DFT results

Task: estimate the HSE06 hybrid DFT result for Y24UMo3O48 (R-3).
Answer: theoretical band gap 3.7 eV